DFT results

| Compound | System | Method | Average in-plane Young's modulus of the sheet [N/m] |
|---|---|---|---|
| WMoS4 | sheet | PBE | 130.6 |
| WMoTe₄ | two-dimensional crystal | Stillinger-Weber (force field) | 82.09 |
| MoTe₂ | two-dimensional crystal | SCAN | 82.32 |